Crystal	System	Method	Remark	Electric quadrupole coupling constant C_Q of the O-17 nucleus [MHz]	Quadrupolar asymmetry parameter η_Q
InGaZnO4 with an amorphous structure	O atom (bonded to 1 In, 1 Ga and 1 Zn; 2.95 Å from the defect) at an O vacancy holding one H (charge +1; as H on metal; the missing O was bonded to 1 In, 1 Ga and 2 Zn; nearest metals Ga at 1.9 Å, Zn at 2.3 Å, Zn at 2.4 Å, In at 2.5 Å and Zn at 3.2 Å)	r²SCAN	such values missed their lab check; a learned potential made the glass	5.46	0.24